Computed values

formula  symmetry  case  functional  mean atomic volume [Å³/atom]
MgZnO2  P1  Cm order with 58% unlike pairs  GGA-PBE  12
PbSb2Te4  R-3m  +4.5% biaxial strain in the (0001) plane  r2SCAN+rVV10  35
tetragonal Ca<sub>2</sub>ZrSnO<sub>6</sub>  P4/mmm  under 8 GPa pressure  r²SCAN  13
hexagonal Ag<sub>2</sub>InGaO<sub>4</sub>  P-6m2  -  MACE-MPA-0 (machine-learned potential)  14